Calculated properties

A neutral Va_B center in cristobalite-type BAsO4 (I-4, #82) (30-atom supercell, elemental reference states) was studied in GGA-PBEsol, where its formation energy E_f equals 11.3 eV.

The (11-20) surface plane of tantalum niobium nitride TaNbN2 (P-6m2, #187) (7.3 Å slab) was studied in LDA, where its work function φ equals 4.5 eV.

A 2D sheet of lead tin oxide PbSnO2 (P4mm, #99) (layer number N = 1) was studied in LDA (remark: doubtful), where its E_vac − E_CBM equals 2.1 eV.

PdPtCu6 intermetallic (Fm-3m, #225) was studied in PET-OMat-S (machine-learned potential), where its atomic volume equals 13 Å3/atom.

A P_S center in silver hafnium sulfide Ag4HfS4 (I-42m, #121) (on 1 of 16 sublattice sites) was studied in GGA-PBE (remark: doubtful), where its net magnetic moment of the simulation cell (spin only) equals 0.490 Bohr magnetons and its highest spin moment of any atom equals 0.073 Bohr magnetons.

The (010) surface plane of Al1 In2 P1 Sb2 (Cm, #8) (8.8 Å slab) was studied in GGA-PBEsol, where its ionization energy equals 5.0 eV.

FeCo2Ni2 intermetallic (C2/m, #12) was studied in MACE-MPA-0 (machine-learned potential), where its minimum optical phonon frequency ω_min at the Γ point (imaginary modes negative) equals 137.6 cm-1.

A neutral Ga_i center in Ga3 Ge4 Te4 Tl1 (P1, #1) (calculated in a cell of 24 atoms) was studied in r²SCAN+rVV10, where its calculated largest gap near E_F equals 0.252 eV and its calculated electronic gap between occupied and empty levels equals 0.000 eV.

Ba2 Ca1 O12 Sr1 Zr4 (I4/mmm, #139) was studied in rigid-ion Morse (force field), where its highest Γ-point phonon frequency of the simulation cell equals 967.7 cm-1.

A neutral Va_Te center (next to 3 W) in tungsten molybdenum telluride WMoTe4 (P-6m2, #187) (24-atom supercell, elemental reference states) was studied in LDA (remark: doubtful: it includes the strain energy of another functional's geometry), where its formation energy E_f equals 3.4 eV.

Cs2CdHgCl6 (Fm-3m) was studied in r²SCAN, where its electron effective mass m* equals 0.22 m_0.

Within LDA, FeCo (Pm-3m) (remark: doubtful) is found to have an electronic density of states near the Fermi level (within about 0.4 eV) of 0.915 states/eV per atom and a spin polarization ratio near the Fermi energy of -52.66 %.

Within GGA-PBEsol, a (001)-oriented film of NiAl2 intermetallic (~12 Å thick ({001} of the parent tetragonal lattice)) is found to have a work function φ of 4.1 eV.

Within rev-vdW-DF2, a neutral Va_In center (next to 3 As and 1 P) in As1 In3 P2 (P3m1, #156) (24-atom supercell, elemental reference states) (remark: doubtful: it includes the strain energy of another functional's geometry) is found to have a formation energy E_f of 3.0 eV.

The (010) surface plane of zirconium titanium nitride ZrTi2N3 (Immm, #71) (6.5 Å slab) was studied in PET-OMat-S (machine-learned potential), where its surface energy γ equals 1.1 J m⁻².

Within HSE06@PBE, the (100) surface plane of Ge1 Li2 O3 (Cmc21, #36) (4.8 Å slab) is found to have an ionization energy of 7.3 eV.